Computed values

At the r²SCAN+rVV10 level, a (111) slab of Nd3Au3Bi4 (space group I-43d, cubic) (remark: may be polar) shows a surface energy of 1.1 J/m².
At the r2SCAN meta-GGA level, Ni7GaSi16 (space group Fm-3m) shows a net magnetic moment of 0.0 μB per atom.
At the G₀W₀@r²SCAN level, Al2Ge2O7 (space group C2/c) shows a calculated band gap by G0W0 of 7.01 eV.
According to Boltzmann equation in PET-MAD, on a structure that the potential relaxed and DFT didn't, half-Heusler ScPtSb (space group F-43m) (temperature: 300) has a share of the lattice thermal conductivity that is tunnelling between modes at 300 K by the Boltzmann equation in a learned potential of 0.67 %, a share of the heat-carrying phonons' scattering that is by four-phonon collisions at 300 K by the Boltzmann equation in a learned potential of 5.2 %, a free path beyond which half of the heat is carried at 300 K by the Boltzmann equation in a learned potential of 126.3 nm, a lattice thermal conductivity along a at 300 K by the Boltzmann equation in a learned potential of 12.64 W/(m K), a lattice thermal conductivity along b at 300 K by the Boltzmann equation in a learned potential of 12.64 W/(m K) and a lattice thermal conductivity along c at 300 K by the Boltzmann equation in a learned potential of 12.64 W/(m K).
At the optB86b-vdW level, ilmenite-type ZnGeO3 shows a net magnetic moment of 0.0 μB per atom.
According to r²SCAN+U, NiGeO2 (space group P1) has a density of 5.40 g/cm³.
According to r2SCAN meta-GGA, a (11-2) slab of Na2IrO3 (space group C2/m, monoclinic) has a work function of 3.7 eV.
At the DFT (PBEsol) level, Ni2Be (space group I4/mmm, tetragonal) shows a bulk modulus of 211 GPa.
At the r2SCAN meta-GGA level, ZrAg2Si2 (space group I4/mmm, tetragonal) shows a bulk modulus of 128 GPa.
At the r2SCAN meta-GGA level, Sc3S (space group Cmcm, orthorhombic) shows a volume of 20 Å³ per atom.
At the r2SCAN meta-GGA level, the (001) surface of Ca2Ga3 (space group Immm) shows a work function of 2.1 eV.
According to HSE06 hybrid DFT, InAl3P4 (space group P-43m, cubic) has a calculated least direct gap of 2.41 eV.
According to r2SCAN meta-GGA, a (01-12) slab of Sn16SeS31 (space group R3m, rhombohedral) has a surface energy of 0.4 J/m².
According to r²SCAN+rVV10, against HSE06's band edges, P on O's site in C6O2F4 (space group P21/c) has a defect's donor level, below the conduction-band bottom of 2.37 eV, a defect's acceptor level, above the valence-band top of 2.71 eV and a defect's deepest level, from the nearer band edge of 0.36 eV.
According to r²SCAN+rVV10, LiSr2Hg (space group Amm2, orthorhombic) has a volume of 35 Å³ per atom.
At the r2SCAN meta-GGA level, MnNi3Ga (space group C2/c, monoclinic) (face: (1 5 -1)) shows a mean surface energy of the equilibrium shape of 1.92 J/m², a flatness of the equilibrium shape of 1.01, an elongation of the equilibrium shape of 1.073, a sphericity of the equilibrium shape of 0.94 and a formation energy of a 5 nm particle of -0.101 eV per atom.